Calculated properties

Calculations on Si substitutional at the S site of freestanding single-layer 2H-MoS2 with dielectric-dependent range-separated hybrid r2SCAN yield a most stable charge with Fermi level in mid gap of -1 e, a highest stable charge of 1 e and a lowest stable charge of -1 e.
Calculations on substitutional Sb on the B site (Sb_B) in freestanding monolayer h-BN with dielectric-dependent range-separated hybrid r2SCAN yield a most stable charge with Fermi level in mid gap of 0.00 e, a highest stable charge of 0.00 e and a lowest stable charge of -1 e.